DFT results

r²SCAN run on Sn6GeSi5 (space group Pm), Al replacing Sn (site 3 of 6), 1 in 12 finished: lattice constant a = 7.355 Å, b = 4.196 Å, unit cell dimension c = 10.47 Å, mean distance between the dopant and its 4 nearest neighbours = 2.631 Å, relative variation of the volume per atom = -1.633 %
r²SCAN run on La2Au4Ag3 (space group Fmmm) finished: average DOS within approximately ±0.2 eV of the Fermi level = 0.499 states/eV per atom
DFT-LDA run on TiZn3 (space group P63/mmc), (0001) surface, 8.5 Å film (remark: doubtful: it includes the strain energy of another functional's geometry) finished: surface energy = 1.75 J/m2
r2SCAN+D3(BJ) run on LiZnCl3 (space group Cmc21) finished: CBM effective mass = 0.48 m₀
r²SCAN run on SnC3Si12 (space group Fmm2) finished: V/N = 16.5 Å³/atom
GGA-PBEsol run on MgYAl4, thin (100)-oriented layer, about 9 Å thick ({11-20} on the underlying hexagonal axes), with Zn for the outermost Mg (remark: doubtful) finished: average DOS within approximately ±0.2 eV of the Fermi level = 0.449 states/eV per atom
r2SCAN+SOC run on La3CoBi (space group I4/mcm) finished: average DOS within approximately ±0.4 eV of the Fermi level = 0.657 states/eV per atom
r2SCAN+D3(BJ)-ATM+SOC run on SrLa5In4 (space group P4/mmm) (remark: doubtful: it includes the strain energy of another functional's geometry) finished: enthalpy of formation = -0.47 eV per atom
TPSS run on MoSSe (space group P3m1), As replacing Se (site 1 of 3), 8.33% As (remark: doubtful: the moment doesn't fit the electron count, so bands are partly filled on this k-mesh) finished: total magnetic moment per cell = 0.690 μB, maximum local spin moment = 0.099 μB
HSE run on BaFeRhP2 (space group I-4m2) finished: bulk modulus B = 99 GPa
GGA-PBEsol run on (1 1 0) Sc5RhIn4 surface (space group P4/mmm), 8.9 Å film (remark: doubtful) finished: magnetic moment per atom = 0.00 μB per atom
r²SCAN run on Zr3CP (space group Cmcm) finished: average DOS within approximately ±0.2 eV of the Fermi level = 0.386 states/eV per atom
r²SCAN run on ordered Cs2MgPbAs1.5P0.5 (space group Fmm2) finished: average DOS within approximately ±0.4 eV of the Fermi level = 0.192 states/eV per atom, mixing energy relative to Cs2MgPbP2 and Cs2MgPbAs2 in the P-4m2 structure = 0.322 meV per atom
WC run on Pt2Si (space group P31m), Nb substituting for Pt (4-fold site), 1 in 18 finished: average DOS within approximately ±0.4 eV of the Fermi level = 0.327 states/eV per atom
PBEsol+D3(BJ) run on Si2Te2I (space group P-1) finished: hole effective mass m_h* harmonically averaged over directions = 0.530 m₀
r²SCAN run on Hf2TiNi2 (space group Immm) finished: enthalpy of formation = -0.33 eV per atom